First-principles data

- SrMg3Ag2 in P6/mmm: PBEsol ΔE<sub>f</sub> -0.20 eV per atom
- orthorhombic Ti<sub>2</sub>SiGe in Pmmm, orthorhombic: PET-OMAD-S (machine-learned potential) ΔE<sub>f</sub> -0.57 eV per atom